Simulation summary

formula	symmetry	system	functional	result
Ca3 F16 Mg5	#13	(010) surface	r2SCAN+rVV10	surface energy 0.96 J/m^2
indium orthovanadate-III	-	-	r2SCAN+rVV10	calculated min. direct gap 3.58 eV
Hf3 In2 N2	#12	-	DFT (r2SCAN)	enthalpy of formation -1.11 eV per atom
ordered W0.5Mo0.5O3	#4	-	r2SCAN+rVV10	bulk elastic modulus 48 GPa
Bi1 Na1 Ni1 O6 W1	#4	-	hybrid DFT (HSE06)	maximum local moment m_max 1.72 μ_B; μ_0M 0.00 T; energy by which FM order is favored over the best competing order -3 meV per magnetic atom
C1 Cl2 La1 Sc1	#11	neutral vacancy on the Sc sublattice (VSc)	DFT (r2SCAN)	change in net magnetic moment per vacancy 1 μ_B
GeMoO4	P21212	(101) surface	r2SCAN+U	surface energy 0.98 J/m^2
Ag3 Hg2 Sc1	#12	-	DFT (r2SCAN)	enthalpy of formation -0.15 eV per atom
BeAl2GeAs4	I-4	-	r2SCAN+rVV10	modulus of rigidity 50 GPa; Young's modulus of elasticity 124 GPa
K1 Sb2 Sn2	#166	-	DFT (r2SCAN)	calculated VBM–CBM gap 0.00 eV
In2 Mg9 O12	#12	-	r2SCAN (on a learned potential's structures, which DFT didn't relax again where its forces were small, with any size correction from that potential's own relaxations)	migration energy E_m of Cu_i along the easiest route 1.00 eV
ordered Ba0.5Ca0.5Te	#166	-	TASK	calculated direct–fundamental bandgap difference (TASK) 0.72 eV